Computed values

* C20H20CoN6O10 (space group P-1): r²SCAN+rVV10 mean Bader basin volume (Co) 9.3 Å³, mean Bader basin volume (C) 9.9 Å³, mean Bader basin volume (O) 16.0 Å³, mean Bader basin volume (N) 11.6 Å³, mean Bader basin volume (H) 4.5 Å³
* CsPuVSe4 (space group P21/m): r²SCAN+rVV10 mean Bader basin volume (Cs) 38.7 Å³, mean Bader basin volume (Pu) 21.7 Å³, mean Bader basin volume (V) 11.0 Å³, mean Bader basin volume (Se) 35.4 Å³
* LaHg2 (space group P6/mmm): r2SCAN mean Bader basin volume (La) 23.7 Å³, mean Bader basin volume (Hg) 28.0 Å³
* Zr4Pd2N (space group Fd-3m): r2SCAN mean Bader basin volume (Zr) 14.9 Å³, mean Bader basin volume (Pd) 24.7 Å³, mean Bader basin volume (N) 12.7 Å³
* K3Tm3NpS8 (space group R-3m): r²SCAN+rVV10 mean Bader basin volume (K) 21.2 Å³, mean Bader basin volume (Tm) 14.4 Å³, mean Bader basin volume (Np) 18.9 Å³, mean Bader basin volume (S) 32.9 Å³
* PrNi2P2 (space group I4/mmm): r2SCAN mean Bader basin volume (Pr) 18.1 Å³, mean Bader basin volume (Ni) 11.6 Å³, mean Bader basin volume (P) 16.9 Å³
* Ca6PdAg2 (space group Immm): r2SCAN mean Bader basin volume (Ca) 20.1 Å³, mean Bader basin volume (Pd) 55.5 Å³, mean Bader basin volume (Ag) 46.8 Å³
* Ta4GaP (space group P4/mcc): r2SCAN mean Bader basin volume (Ta) 16.2 Å³, mean Bader basin volume (Ga) 16.3 Å³, mean Bader basin volume (P) 15.6 Å³
* C10H12Br6N4O (space group Fdd2): r²SCAN+rVV10 mean Bader basin volume (C) 9.7 Å³, mean Bader basin volume (H) 4.1 Å³, mean Bader basin volume (O) 20.2 Å³, mean Bader basin volume (N) 14.7 Å³, mean Bader basin volume (Br) 36.9 Å³
* Er3Pd7P4 (space group C2/m): r2SCAN mean Bader basin volume (Er) 14.5 Å³, mean Bader basin volume (Pd) 16.8 Å³, mean Bader basin volume (P) 16.8 Å³
* C14H10N2O4PtS4 (space group P-1): r²SCAN+rVV10 mean Bader basin volume (N) 12.8 Å³, mean Bader basin volume (H) 4.8 Å³, mean Bader basin volume (Pt) 21.5 Å³, mean Bader basin volume (C) 9.1 Å³, mean Bader basin volume (O) 17.3 Å³, mean Bader basin volume (S) 25.6 Å³
* LaGdCu2O2Te2 (space group P4mm): r2SCAN mean Bader basin volume (La) 19.6 Å³, mean Bader basin volume (Gd) 16.4 Å³, mean Bader basin volume (Cu) 14.5 Å³, mean Bader basin volume (O) 13.3 Å³, mean Bader basin volume (Te) 33.0 Å³
* C16H13N3O5S (space group P-1): r²SCAN+rVV10 mean Bader basin volume (C) 10.1 Å³, mean Bader basin volume (H) 5.6 Å³, mean Bader basin volume (O) 17.2 Å³, mean Bader basin volume (N) 12.1 Å³, mean Bader basin volume (S) 4.9 Å³
* BaSrPt2 (space group P-6m2): r2SCAN mean Bader basin volume (Ba) 27.8 Å³, mean Bader basin volume (Sr) 20.9 Å³, mean Bader basin volume (Pt) 33.8 Å³
* Sr2GaBiP (space group P21/m): r²SCAN+rVV10 mean Bader basin volume (Sr) 21.4 Å³, mean Bader basin volume (Ga) 25.1 Å³, mean Bader basin volume (Bi) 50.7 Å³, mean Bader basin volume (P) 36.0 Å³
* Y2Ni4Sn3 (space group Cmce): r2SCAN mean Bader basin volume (Y) 15.8 Å³, mean Bader basin volume (Ni) 16.2 Å³, mean Bader basin volume (Sn) 21.7 Å³
* Cr3Mn (space group P4/mmm): r2SCAN mean Bader basin volume (Cr) 13.4 Å³, mean Bader basin volume (Mn) 13.8 Å³
* Ti3Co2Zn3 (space group P-62m): r2SCAN mean Bader basin volume (Ti) 10.3 Å³, mean Bader basin volume (Co) 16.1 Å³, mean Bader basin volume (Zn) 16.4 Å³
* PbCdMnCl6 (space group P-31c): r²SCAN+U+rVV10 mean Bader basin volume (Pb) 24.4 Å³, mean Bader basin volume (Cd) 15.7 Å³, mean Bader basin volume (Mn) 11.2 Å³, mean Bader basin volume (Cl) 30.4 Å³
* Mg15ZnO16 (space group P4/mmm): r2SCAN mean Bader basin volume (Mg) 4.5 Å³, mean Bader basin volume (Zn) 8.5 Å³, mean Bader basin volume (O) 13.9 Å³
* V3RhIr2 (space group P4/mmm): r2SCAN mean Bader basin volume (V) 9.3 Å³, mean Bader basin volume (Rh) 17.3 Å³, mean Bader basin volume (Ir) 18.3 Å³
* TiRu3Al2 (space group P4/mmm): r2SCAN mean Bader basin volume (Ti) 8.8 Å³, mean Bader basin volume (Ru) 20.8 Å³, mean Bader basin volume (Al) 5.3 Å³
* CsLiUP2S8 (space group R-3c): r²SCAN+rVV10 mean Bader basin volume (Cs) 41.8 Å³, mean Bader basin volume (Li) 4.0 Å³, mean Bader basin volume (U) 19.2 Å³, mean Bader basin volume (P) 9.7 Å³, mean Bader basin volume (S) 29.9 Å³
* dioptase (CuSiO3·H2O): r²SCAN+U mean Bader basin volume (Cu) 9.8 Å³, mean Bader basin volume (H) 1.7 Å³, mean Bader basin volume (Si) 2.8 Å³, mean Bader basin volume (O) 15.4 Å³